Calculations on the etch step (*N)2(*NH)SiCl + HF(g) + H2O(g) → (*N)2(*NH)SiF + HCl(g) + H2O(g) (HF replacing Cl, with H2O as the proton's relay) on (0001) surface of β-Si₃N₄ terminated by NH₂ (6.0 nm⁻²) and NH (6.0 nm⁻²) (periodic slab with a lateral area of 1.50 nm²) with HSE06-D3(BJ)//r2SCAN+rVV10 (remark: r2SCAN+rVV10 missed its lab check on barriers) yield an activation barrier (from the adsorbed state) of 1.75 eV, a transition-state energy (relative to the separated reactants) of 0.65 eV and a reverse barrier (from the adsorbed products) of 1.83 eV.